[GGA-PBEsol] GeO4Zn3 (Cm), pressurized to 2 GPa (remark: doubtful): lattice constant a = 5.528 Å, mean distance to the nearest neighbour = 1.930 Å, shortest distance from O to its first shell of neighbours = 1.877 Å, longest distance from O to its first shell of neighbours = 2.147 Å
[GGA-PBE] CoMnNi6 (Pmm2), uniaxial strain ∥ [001]: +3%: lattice constant a = 4.050 Å, lattice constant b = 4.966 Å, lattice constant c = 4.494 Å, density = 8.560 g/cm³, mean distance to the nearest neighbour = 2.459 Å, shortest distance from Ni to its first shell of neighbours = 2.422 Å
[GGA-PBEsol] AgCo (R-3m), without spin polarization: lattice constant a = 2.658 Å, lattice constant c = 13.07 Å, density = 10.39 g/cm³, mean distance to the nearest neighbour = 2.658 Å
[GGA-PBE] C3Nb2W (P-3m1), pressurized to 7.5 GPa: lattice constant a = 3.122 Å, lattice constant c = 7.638 Å, density = 10.45 g/cm³, mean distance to the nearest neighbour = 2.196 Å, shortest distance from Nb to its first shell of neighbours = 2.213 Å, longest distance from Nb to its first shell of neighbours = 2.228 Å